Calculated properties

Task: estimate the HSE12+SOC result for the (100) surface of CaAu2Si2 [I4/mmm] (12.9 Å film).
Answer: DOS near EF (about ±0.2 eV) 0.310 states/eV per atom

Task: estimate the r2SCAN+rVV10 result for neutral Sᵢ in Rb₂Zn₂OS₂ [C2/m] (pure-element reservoirs, 28-atom supercell).
Answer: energy of formation 1.52 eV

Task: estimate the PBEsol result for TiTaZnC [R3m].
Answer: elastic tensor component C13 102.1 GPa, elastic tensor component C33 240.9 GPa, elastic tensor component C44 74.15 GPa, ν (Hill average) 0.268, longitudinal wave speed cL in a polycrystal 5.476 km/s and transverse elastic wave velocity in the polycrystal 3.083 km/s

Q: What does HSE03 give for Ge(P) in CsNaPH [P3m1] (25% Ge-doped)?
A: The calculated largest energy gap near the Fermi level is 0.317 eV, the total spin moment ms of the cell is 1 Bohr magnetons and the maximum site-projected spin moment is 0.284 Bohr magnetons.

Task: estimate the PBEsol result for neutral V(Zn) in GdZnAsO [P4/nmm] (32-site supercell).
Answer: greatest distance moved by any host atom 0.164 Å

As measured, undoped LaGaO3 (orthorhombic perovskite, Pnma) has a band gap of 4.4 eV.
Task: estimate the Hartree-Fock result for Sb(Ga) in rhombohedral perovskite lanthanum gallium oxide (substituted fraction x = 1/6).
Answer: calculated largest energy gap near the Fermi level 9.326 eV and calculated energy separation between the highest filled and lowest empty states 9.326 eV

Task: estimate the r2SCAN result for a (112̄0) slab of Co₃Ni [R3̄m] (film thickness 7.3 Å).
Answer: average nearest-neighbor distance ⟨dNN⟩ 2.349 Å, separation of the film's two opposite outermost atomic planes 5.949 Å and shortest interatomic distance d_min 2.331 Å

Q: What does PBEsol+DMFT give for a (001) film of Nb8Pd (about 14 Å thick ({110} on the underlying cubic axes))?
A: The max. long-lived d moment (PM state) is 0.169 Bohr magnetons, the maximum equal-time d-shell moment is 1.779 Bohr magnetons and the ratio of the quasiparticle effective mass to the band mass is 1.123.

Task: estimate the HSE06 result for neutral Sᵢ in Rb₂Pt₃S₄ [Fmmm] (pure-element reservoirs, 36-atom supercell) (remark: doubtful: it includes the strain energy of another functional's geometry).
Answer: energy of formation 0.65 eV

Q: What does r2SCAN0 give for Se substituting for Zn in ZnGeO3 [Pnma] (1 in 8) (remark: doubtful)?
A: The calculated largest energy gap near the Fermi level is 2.833 eV.

Q: What does PBEsol give for Sb substituting for Hf (site 1 of 2) in Pb3Hf2TiO9 [P3m1] (1 in 4) (remark: doubtful: the cell isn't fully relaxed)?
A: The total spin moment ms of the cell is 0.877 Bohr magnetons and the maximum site-projected spin moment is 0.198 Bohr magnetons.

Task: estimate the r2SCAN result for Pb(Y) in M'-type yttrium orthotantalate (substituted fraction x = 1/4).
Answer: a-axis lattice constant 5.136 Å, unit cell dimension b 5.565 Å, unit-cell parameter c 5.304 Å, average distance from the impurity site to the 8 nearest atoms 2.456 Å and ΔV_atom/V_atom 2.390 %

Task: estimate the r2SCAN result for Y3IrPtAgIn3 [P3].
Answer: a-axis lattice constant 7.725 Å and unit-cell parameter c 3.814 Å

Task: estimate the AM05 result for Sr₂TiNbB₈ [Immm].
Answer: calculated bandgap energy 0.00 eV

Task: estimate the PBEsol result for a (1 0 1) slab of Y₆In₃O₂ [I4/mmm] (film thickness 4.6 Å).
Answer: DOS near EF (about ±0.2 eV) 0.614 states/eV per atom

Q: What does PBEsol give for BaAu₅ [P6/mmm]?
A: The formation energy from the elements is -0.29 eV/atom.